First-principles data

## amorphous SiO2 with 4.1 OH per nm², reaction O-H* + Ru(EtCp)2 → O-Ru(EtCp)* + EtCpH (Ru(EtCp)2 = bis(ethylcyclopentadienyl)ruthenium) at a full inhibitor layer of CF3COOH (bound by CF3COOH + OH* → C2O2F3* + H2O; 3.4 per nm²), less one molecule per cell,, 1.45 nm² cell
ωB97M-V//r2SCAN+rVV10 results
remark: not checked against measurements; an unconfirmed saddle; one patch of a glass that a learned potential made; the slab has a lower form
transition-state energy relative to the separated reactants: 1.93 eV
activation energy from the adsorbed state: 2.86 eV